First-principles data

Compound & Symmetry & Case & Theory & Result \\
\hline
InP & - & interstitial aluminum diffusion, singly positive & HSE06 & migration barrier for 3D diffusion 0.89 eV \\
AgIn$_{2}$PSe$_{2}$ & I$\bar{4}$m2 & Mg$_\text{In}$ & HSE06 & (0/-1) level relative to the valence band maximum 0.06 eV; (0/-1) level's depth below the conduction band minimum 0.80 eV \\